Computed values

TiN(111) with a full monolayer of O at the next-layer N lattice sites and 1/3 ML H bonded to O, reaction O-[C6H11]* + HfCl4 → O-HfCl3* + [C6H11]Cl at a full inhibitor layer of 3-hexyne (bound by hexyne + H* → C6H11*; 3.1 per nm²), less one molecule per cell,, 1.62 nm² supercell, gas pressure 10 Pa / transition-state theory on r2SCAN+rVV10 (remark: not checked against measurements; from a constrained structure, not a true saddle; the final products' energy is unknown; with estimated vibrations) / log10 of the net rate per site in s⁻¹ at 150 °C, for this reaction in the absence of competing ones -38.7 / log10 of the net rate per site in s⁻¹ at 250 °C, for this reaction in the absence of competing ones -31.6 / log10 of the net rate per site in s⁻¹ at 350 °C, for this reaction in the absence of competing ones -26.8
bare W(110), reaction HfI4 → HfI3* + I* at a full inhibitor layer of butanethiol (bound by BuSH → C4H9S* + ½ H2; 6.1 per nm²), less one molecule per cell,, 1.48 nm² cell / r2SCAN+rVV10 (remark: the inhibitors move aside, over an unknown barrier; the reference layer relaxed to a lower form) / length of the reacting Hf–I bond in the transition-state structure 3.91 Å / length of the reacting Hf–W bond in the transition-state structure 2.78 Å / length of the reacting I–W bond in the transition-state structure 2.73 Å
amorphous MoO3 with 4.1 OH per nm² (a model of molybdenum's native oxide), carrying the product of O-H* + Ru(tmm)(CO)3 → O-Ru(CO)3(tmm·H)*, reaction Ru(CO)3(tmm·H)* + H2 → Ru(CO)2(tmm·H)(H2)* + CO, 1.46 nm² cell, gas at 10 Pa / transition-state theory on rev-vdW-DF2//r2SCAN+rVV10 (remark: not checked against measurements; one patch of a glass that a learned potential made; the ligand could probably leave far faster unaided; with estimated vibrations) / log10 of the net rate per site in s⁻¹ at 150 °C, for this reaction in the absence of competing ones -11.0 / log10 of the net rate per site in s⁻¹ at 250 °C, for this reaction in the absence of competing ones -7.7 / log10 of the net rate per site in s⁻¹ at 350 °C, for this reaction in the absence of competing ones -5.5 / log10 of the net rate per site in s⁻¹ at 450 °C, for this reaction in the absence of competing ones -3.9
clean Mo(110), Si(NCO)4 adsorbed on a full inhibitor layer of aniline (bound by aniline → C6H6N* + ½ H2; 2.6 per nm²), less one molecule per cell,, surface cell area 1.54 nm² / r2SCAN+rVV10 / d_min(N_molecule–Mo_surface) 2.26 Å / d_min(C_molecule–Mo_surface) 2.10 Å / z(Si, precursor) − z(top heavy atom, undisturbed layer) 1.1 Å / net Bader charge on the adsorbed molecule -1.46 e